gas-phase dissociation Hnacnac → nacnac + H, parent molecule: N,N'-dimethyl-2,4-pentanediimine (enamine), nacnac: the neutral radical of the N,N'-dimethyl-2,4-pentanediiminato ligand | r²SCAN-D4//ωB97X-D3(BJ) (remark: not checked against measurements) | BDE(0 K) 3.73 eV
gas-phase dissociation tBuI → tBu + I, parent molecule: tert-butyl iodide | PBE0-D3(BJ)//ωB97X-D3(BJ) (remark: not checked against measurements) | BDE(0 K) 2.19 eV
the gas-phase dissociation POBr → PO + Br | r²SCAN-D4//ωB97X-D3(BJ) (remark: not checked against measurements) | BDE(0 K) 3.23 eV
gas-phase dissociation IrCp2 → IrCp + Cp | PBE0-D3(BJ)//ωB97X-D3(BJ) (remark: not checked against measurements) | BDE(0 K) 4.56 eV
the gas-phase dissociation MoO2I → MoO2 + I | B2GP-PLYP-D3(BJ)//ωB97X-D3(BJ) (remark: not checked against measurements) | BDE(0 K) 3.39 eV
gas-phase dissociation Si(NMe2)(OMe)2 → Si(OMe)2 + NMe2 | r²SCAN-D4//ωB97X-D3(BJ) (remark: not checked against measurements) | BDE(0 K) 2.00 eV
gas-phase dissociation W(CO)5(CNMe) → W(CO)4(CNMe) + CO, CNMe: methyl isocyanide | ωB97M-V//ωB97X-D3(BJ) (remark: not checked against measurements) | BDE(0 K) 1.88 eV
the gas-phase dissociation CF3CF=CH2 → CF3 + CH2=CF, parent molecule: 2,3,3,3-tetrafluoropropene | B2GP-PLYP-D3(BJ)//ωB97X-D3(BJ) (remark: not checked against measurements) | BDE(0 K) 4.50 eV
gas-phase dissociation CH2=CMeCOOMe → CH3C(CH2)CO + OCH3, parent molecule: methyl methacrylate | CCSD(T)//ωB97X-D3(BJ) (remark: not checked against measurements) | BDE(0 K) 4.23 eV
dissociation of gaseous Al(OSiH3) into Al and SiH3O | ωB97M-V//ωB97X-D3(BJ) (remark: not checked against measurements) | BDE(0 K) 5.97 eV
vapor-phase elimination of atomic F from IF7 to give IF6 | r²SCAN-D4//ωB97X-D3(BJ) (remark: not checked against measurements) | BDE(0 K) 1.42 eV
gas-phase dissociation Zn(OH)(acac) → Zn(OH) + acac, acac: acetylacetonato | ωB97M-V//ωB97X-D3(BJ) (remark: not checked against measurements) | BDE(0 K) 4.09 eV